NdPt2Ge2 in P4/nmm by r2SCAN meta-GGA → resistivity × MFP, worst axis 37.9 ×10⁻¹⁶ Ω m²
Ca2Pt3Al5 in Cmc21 by r2SCAN meta-GGA → resistivity × MFP, worst axis 40.8 ×10⁻¹⁶ Ω m²
TiV5C4 in C2/m by r2SCAN meta-GGA → resistivity × MFP, worst axis 22.9 ×10⁻¹⁶ Ω m², charge-current spin polarization P_j -15 %
TaZn2Al in P4/mmm by r2SCAN meta-GGA → resistivity × MFP, worst axis 17.1 ×10⁻¹⁶ Ω m²